Calculated properties

Calculations on Nb2Zr2N3 (I4/mmm) with AM05 yield an atomic volume of 12.6 Å³ per atom.
Calculations on cubic perovskite RbMgF<sub>3</sub> (Pm-3m) with DFT (r2SCAN) yield a static dielectric constant κ of 5.8.
With MS2, we obtain for W<sub>2</sub>IrPt (Pmm2) a D(E) averaged from about 0.2 eV below to about 0.2 eV above E<sub>F</sub> of 0.474 states/eV per atom and a ⟨v<sub>F</sub>⟩ of 5.309 10⁵ m/s.
Calculations on LuNi5 (P6/mmm) (-2.4% biaxial strain in the (11-20) plane) with revPBE yield a D(E) averaged from about 0.2 eV below to about 0.2 eV above E<sub>F</sub> of 1.070 states/eV per atom, a spin polarization around the Fermi energy of -9.72 % and a maximum atom-resolved spin moment of 0.282 Bohr magnetons.